crystal & space group & method & density of states within about 0.2 eV of the Fermi level [states/eV per atom] \\
\hline
CPb$_3$ & Pmmn & TPSS & 0.450 \\